Simulation summary

monoclinic HfO2 (space group P21/c), C on O's site next to a vacancy of O, charge -2, on the O site with 4 Hf at 2.14 to 2.25 Å, atom: Hf with 5 O at 2.08 to 2.23 Å and 1 C at 2.12 Å, 2.1 Å from the defect | HSE06 ΔSCF on r²SCAN geometries (remark: such values missed their lab check, which had only other elements; the frozen core may make Hf's shifts 10 to 20% too large) | EB(Hf 4f) − EB(Hf 4f, perfect crystal): -1.97 eV